non-crystalline Si58N42 (ρ = 2.717 g/cm³) was studied in r²SCAN with HSE06's shift (remark: a learned potential made the glass; this method failed a lab check: refractive index), where its refractive index at 633 nm equals 2.947.
Within r²SCAN with HSE06's shift, non-crystalline B43H27Si30 (ρ = 2.060 g/cm³) (remark: a learned potential made the glass; this method failed a lab check: refractive index) is found to have a refractive index at 633 nm of 3.237.
non-crystalline ZnO–SnO2–SiO2–Ga2O3 (49.5 mol% ZnO, 24.7 mol% SnO2, 18.3 mol% SiO2, 7.5 mol% Ga2O3) was studied in r²SCAN with HSE06's shift (remark: a learned potential made the glass), where its refractive index at 633 nm equals 1.887.
non-crystalline C11H21N33Si35 (ρ = 2.278 g/cm³) was studied in r²SCAN with HSE06's shift (remark: a learned potential made the glass; this method failed a lab check: refractive index), where its refractive index at 633 nm equals 2.067.
Within r²SCAN with HSE06's shift, non-crystalline In2O3-ZnO (molar ratio 40.8:59.2) (remark: a learned potential made the glass) is found to have a refractive index at 633 nm of 2.162.
non-crystalline B7H43N9Si41 (ρ = 1.956 g/cm³) was studied in r²SCAN with HSE06's shift (remark: a learned potential made the glass; this method failed a lab check: refractive index), where its refractive index at 633 nm equals 2.936.
non-crystalline Si0.51Al0.27B0.11La0.11O0.86N0.6 was studied in r²SCAN with HSE06's shift (remark: a learned potential made the glass), where its refractive index at 633 nm equals 1.811.
non-crystalline H43Si57 (ρ = 1.769 g/cm³) was studied in r²SCAN with HSE06's shift (remark: a learned potential made the glass; this method failed a lab check: refractive index), where its refractive index at 633 nm equals 2.922.
amorphous Zn67Al25Ga8 oxide was studied in r²SCAN with HSE06's shift (remark: a learned potential made the glass), where its refractive index at 633 nm equals 1.901.
non-crystalline SnO2–ZrO2–Ga2O3–In2O3 (39.2 mol% SnO2, 34.2 mol% ZrO2, 14.6 mol% Ga2O3, 12 mol% In2O3) was studied in r²SCAN with HSE06's shift (remark: a learned potential made the glass), where its refractive index at 633 nm equals 2.066.
Within r²SCAN with HSE06's shift, non-crystalline ZnO–In2O3–SiO2 (65.1 mol% ZnO, 20.5 mol% In2O3, 14.5 mol% SiO2) (remark: a learned potential made the glass) is found to have a refractive index at 633 nm of 1.986.
Within r²SCAN with HSE06's shift, non-crystalline ZnO-In2O3-Ga2O3 (molar ratio 60.1:23.1:16.8) (remark: a learned potential made the glass) is found to have a refractive index at 633 nm of 2.069.
amorphous Zn52Ga23Si13Sn12 oxide was studied in r²SCAN with HSE06's shift (remark: a learned potential made the glass), where its refractive index at 633 nm equals 1.912.
Within r²SCAN with HSE06's shift, non-crystalline ZnO-In2O3 (molar ratio 73.4:26.6) (remark: a learned potential made the glass) is found to have a refractive index at 633 nm of 2.174.
Within r²SCAN with HSE06's shift, non-crystalline In2O3-ZnO (molar ratio 65.3:34.7) (remark: a learned potential made the glass) is found to have a refractive index at 633 nm of 2.167.
non-crystalline In2O3–Ga2O3–SiO2 (62 mol% In2O3, 23.1 mol% Ga2O3, 14.8 mol% SiO2) was studied in r²SCAN with HSE06's shift (remark: a learned potential made the glass), where its refractive index at 633 nm equals 2.020.
Within r²SCAN with HSE06's shift, amorphous In88Si6Sn6 oxide (remark: a learned potential made the glass) is found to have a refractive index at 633 nm of 2.090.
amorphous Zn70Zr30 oxide was studied in r²SCAN with HSE06's shift (remark: a learned potential made the glass), where its refractive index at 633 nm equals 2.063.
Within r²SCAN with HSE06's shift, non-crystalline SnO2–In2O3–SiO2–Al2O3 (60.4 mol% SnO2, 13.6 mol% In2O3, 21.3 mol% SiO2, 4.7 mol% Al2O3) (remark: a learned potential made the glass) is found to have a refractive index at 633 nm of 1.967.
non-crystalline In2O3–Al2O3–ZnO (57.1 mol% In2O3, 21.4 mol% Al2O3, 21.4 mol% ZnO) was studied in r²SCAN with HSE06's shift (remark: a learned potential made the glass), where its refractive index at 633 nm equals 2.024.
Within r²SCAN with HSE06's shift, non-crystalline In2O3–SnO2–GeO2–ZnO (26.6 mol% In2O3, 30.4 mol% SnO2, 27.8 mol% GeO2, 15.2 mol% ZnO) (remark: a learned potential made the glass) is found to have a refractive index at 633 nm of 2.022.
non-crystalline Si74O9H17 (at.%, ρ = 2.054 g/cm³) was studied in r²SCAN with HSE06's shift (remark: a learned potential made the glass; this method failed a lab check: refractive index), where its refractive index at 633 nm equals 3.523.
non-crystalline SnO2–Al2O3–ZnO–SiO2 (43.4 mol% SnO2, 20.5 mol% Al2O3, 30.1 mol% ZnO, 6 mol% SiO2) was studied in r²SCAN with HSE06's shift (remark: a learned potential made the glass), where its refractive index at 633 nm equals 1.887.
Within r²SCAN with HSE06's shift, non-crystalline ZnO–SiO2–GeO2 (50 mol% ZnO, 30 mol% SiO2, 20 mol% GeO2) (remark: a learned potential made the glass) is found to have a refractive index at 633 nm of 1.734.